DFT results

At the TASK level, GaNaSTe (Ima2, orthorhombic) (at a pressure of 4.5 GPa) shows a hole mass (harmonic mean over directions) of 0.725 m_e.